First-principles data

compound	space group	theory	calculated band gap [eV]
Nb5C2	C2/c	r2SCAN	0.00